Computed values

Within PBEsol, the (110) surface plane of intermetallic TiTaWAl (space group F-43m, No. 216) (9.0 Å film) is found to have a density of states within about 0.2 eV of the Fermi level of 0.637 states/eV per atom. The (100) surface plane of La2Cu2O5 (lanthanum copper oxide) (space group Pbam, No. 55) (10.8 Å film) was studied in HSE03, where its density of states within about 0.2 eV of the Fermi level equals 0.283 states/eV per atom. The (100) surface plane of intermetallic RhCo2 (space group P4/nmm, No. 129) (6.5 Å film) was studied in optPBE-vdW, where its density of states within about 0.2 eV of the Fermi level equals 1.407 states/eV per atom, its spin polarisation near the Fermi level equals -34.66 % and its largest spin moment on one atom equals 1.809 μB. Within mBEEF, a (110)-oriented slab of intermetallic Sr2Ir (about 8 Å thick) is found to have a density of states within about 0.2 eV of the Fermi level of 0.814 states/eV per atom. Within rev-vdW-DF2, the (001) surface of SiSn (space group Fmmm) (16.4 Å film, hydrogen-capped) is found to have a density of states within about 0.2 eV of the Fermi level of 0.045 states/eV per atom. Within HSE06, the (10-10) surface plane of La2Zn6Ge3 (lanthanum zinc germanide) (space group P-62m, No. 189) (13.2 Å film) is found to have a density of states within about 0.2 eV of the Fermi level of 0.288 states/eV per atom. Ti2Ag3 (space group P4/nmm) was studied in rMS-RPBEl, where its density of states within about 0.2 eV of the Fermi level equals 0.450 states/eV per atom, its spin polarisation near the Fermi level equals 7.97 % and its largest spin moment on one atom equals 0.567 μB. The (110) surface plane of Ta4Nb2C5 (tantalum niobium carbide) (space group C2/m, No. 12) (9.0 Å film) was studied in HSE06, where its density of states within about 0.2 eV of the Fermi level equals 0.374 states/eV per atom. Within r²SCAN+SOC, the (11-20) surface plane of intermetallic Mg2LaZn2Sn2 (space group R-3m, No. 166) (9.4 Å film) is found to have a density of states within about 0.2 eV of the Fermi level of 0.376 states/eV per atom. intermetallic MgLaPd (space group P-62m, No. 189) was studied in r2SCAN, where its density of states within about 0.2 eV of the Fermi level equals 0.701 states/eV per atom. The (100) surface plane of YScSb (yttrium scandium antimonide) (space group P4/nmm, No. 129) (4.3 Å film) was studied in LDA, where its density of states within about 0.2 eV of the Fermi level equals 1.847 states/eV per atom. Within HISS, the (001) surface plane of intermetallic BaPdIn (space group C2/m, No. 12) (5.7 Å film) (remark: doubtful) is found to have a density of states within about 0.2 eV of the Fermi level of 0.578 states/eV per atom. The (110) surface plane of YCuP (yttrium copper phosphide) (space group I41md, No. 109) (6.9 Å film) was studied in PBEsol, where its density of states within about 0.2 eV of the Fermi level equals 0.458 states/eV per atom. Within HSE06, the (100) surface of HfTaAu (space group P4/nmm) (6.9 Å film) is found to have a density of states within about 0.2 eV of the Fermi level of 0.729 states/eV per atom. The (10-11) surface plane of Sb3Te2 (space group R-3m, No. 166) (10.9 Å film) was studied in SCAN+rVV10, where its density of states within about 0.2 eV of the Fermi level equals 0.296 states/eV per atom. Within HISS, the (010) surface plane of Ba3In4Ge2 (barium indium germanide) (space group C2/m, No. 12) (7.1 Å film) is found to have a density of states within about 0.2 eV of the Fermi level of 0.295 states/eV per atom.